DFT results

1T-PtS2 (P-3m1, no. 164), tantalum substituting for platinum (Ta_Pt), site fraction 1/9 by DFT-LDA (remark: doubtful) => net spin moment of the cell 0.031 μB, largest spin moment on one atom 0.009 μB
Sn2Cu (Pnma, no. 62) by DFT-LDA => density of states within about 0.4 eV of the Fermi level 0.381 states/eV per atom
MgAl2O4 (Cmcm), Se substituting for Al, 1 in 12 by r2SCAN meta-GGA => substitution energy 10.23 eV
CaPdAg (Imma) by WC => volume 19.6 Å³/atom
SnMn3 (P6_3/mmc, no. 194), beryllium substituting for tin (Be_Sn), site fraction 1/6 by HSEsol => density of states within about 0.4 eV of the Fermi level 0.496 states/eV per atom, spin polarisation near the Fermi level -55.19 %, net spin moment of the cell 74.9 μB, largest spin moment on one atom 4.250 μB
MgCd2HgSe4 (I-42m) by PET-OMat-S (machine-learned potential) => bulk modulus 44 GPa
GeSb2Se4 (R3m, no. 160), nanosheet, 1-layer by r²SCAN+rVV10 (remark: doubtful) => electron affinity 5.48 eV
Al8CuMoTa (Cm, no. 8), neutral antisite copper on the aluminum sublattice (Cu_Al) (next to 7 Al, 3 Cu and 2 Mo), 33 atoms per supercell by optB88-vdW (remark: doubtful: the average over energy may be far from the value at the Fermi level itself, and can even change the other way) => density of states within about 0.4 eV of the Fermi level 0.271 states/eV per atom
YIrGa (Pnma), (001) surface, 7.7 Å film by PET-OMat-S (machine-learned potential) => surface energy 1.29 J/m2
BiAlO4 (Cmmm, no. 65) by r²SCAN+D3(BJ)-ATM => volume 11.1 Å³/atom
ordered YGa0.2Al0.8 (110) (P4/mmm, no. 123), 10.1 Å thick layer by r2SCAN meta-GGA => mean distance to the nearest neighbour 3.088 Å, distance between the film's outermost nuclei 8.150 Å, shortest distance between two atoms 3.049 Å
InPd2Ti (10-10) (P6_3/mmc, no. 194), 7.6 Å thick layer by DFT (PBEsol) => surface energy 1.80 J/m2
Mg2GeO4 (Pbam, no. 55), neutral magnesium vacancy (V_Mg), 28 atoms per supercell by M05 => theoretical widest gap near the Fermi level 3.130 eV, theoretical gap between filled and empty levels 2.679 eV, net spin moment of the cell 2 μB, largest spin moment on one atom 0.651 μB [measured: Mg2GeO4 (spinel, Fd-3m): optical gap 5.1 eV (film, spectroscopic ellipsometry)]
MgTe2 (Pnnm, no. 58) by MS-B86bl => theoretical widest gap near the Fermi level 1.014 eV, theoretical gap between filled and empty levels 1.014 eV
K3OBr (P4/mbm), neutral Br vacancy, 30-atom cell by r2SCAN meta-GGA => mean outward shift of the defect site's first shell of neighbours 0.040 Å, largest shift of a host atom 0.106 Å
IrV2C (P6_3/mmc, no. 194) by DFT (PBEsol) => volume 11.2 Å³/atom
Ca2LaAg2Ge2, (11-20) film, about 11 Å thick (on the ordered crystal's own axes), with Li for the outermost Ag by HSEsol => work function 2.92 eV
UNI, nanosheet by GAM => largest spin moment on one atom 2.071 μB
NiAs-type ScTe, boron substituting for tellurium (B_Te), 5.56% B-doped by DFT-LDA => density of states within about 0.4 eV of the Fermi level 0.774 states/eV per atom
In2Te3 (Cm, no. 8), arsenic substituting for tellurium (As_Te) (3-fold site), site fraction 1/21 by r2SCAN meta-GGA (remark: doubtful: it includes the strain energy of another functional's geometry) => substitution energy 0.77 eV
InCo2Nb2 (100) (P4/mbm, no. 127), 10.5 Å thick layer by DFT (PBEsol) => density of states within about 0.2 eV of the Fermi level 0.921 states/eV per atom
TaNi4Ga (C2/m) by r2SCAN meta-GGA => volume 12.1 Å³/atom
Ti2RuNi2Al5 (P4/mmm), (101) surface, 8.6 Å film by r2SCAN meta-GGA => work function 3.92 eV
ordered In0.75Al0.25P0.875Sb0.125 (R3m, no. 160), neutral indium vacancy (V_In) (site 6 of 6), 48 atoms per supercell by HSE06 hybrid DFT (remark: doubtful: the run may have ended in a false, metastable or unconverged electronic or spin state) => theoretical gap between filled and empty levels 0.000 eV, net spin moment of the cell 1 μB, largest spin moment on one atom 0.511 μB